Simulation summary

r2SCAN+D3(BJ) gives H1 Lu1 O1 (R-3m, No. 166) a formation energy of -2.49 eV atom⁻¹.
WC gives the cadmium indium tin nitride CdIn2SnN4 (I-42m, No. 121) a computed bandgap of 0.00 eV.
MS2 predicts that AuInTe2 (I-42d) (remark: doubtful: it includes the strain energy of another functional's geometry) has a formation energy of -0.18 eV atom⁻¹.
AM05 gives the barium lutetium oxide BaLu2O4 (Fd-3m, No. 227) a formation energy of -3.34 eV atom⁻¹.
HSE06 predicts that the silver cadmium oxide Ag2CdO4 (I41/a, No. 88) has a computed bandgap of 2.15 eV.
PET-OMAD-S (machine-learned potential) predicts that Hg1 S2 Se2 Zn3 (Amm2, No. 38) has a lowest optical phonon frequency at Γ (imaginary shown as negative) of 26.24 cm-1, a mean phonon thermal conductivity κph at a temperature of 300 K of 2.759 W m⁻¹ K⁻¹ and a directionally averaged lattice thermal conductivity at room temperature without isotope scattering of 2.844 W m⁻¹ K⁻¹.
PBEsol gives the strontium calcium tin oxide SrCaSn3O8 (Cm, No. 8) a compression modulus of 111 GPa.
r2SCAN+D3(BJ) gives PtV2S4Se2 (C2/m) (on the lattice of PtNb2S4Se2) a N(E) within ~0.2 eV of EF of 0.200 states/eV per atom.